Simulation summary

formula	space group	functional	remark	electron band mass [m_0]
Ca₂SbBr	R-3m	PBEsol	doubtful	0.26
Cd₂GeSe₄	I-42m	LDA	-	0.14
BiMnLaO₆	P312	r2SCAN	not the ground state	0.66
CsZnP	P63/mmc	PBEsol	-	0.33
LiBa2CuO4	P4/mmm	r2SCAN	doubtful	1.36
SnIn₂Cl₂Br₂	C2/m	SCAN+rVV10	-	0.50
MgBaNF	P4/nmm	r2SCAN	-	1.11
Zn4TaPN6	Cm	TASK	-	0.94
SnPAsO₆	P312	SOGGA	-	0.40
HfSiC₂	P6₃mc	r2SCAN	-	0.35
MgSnSeO6	P312	MVS	-	0.39
Rb2K2Ag2AsP	Pm	N12	-	0.34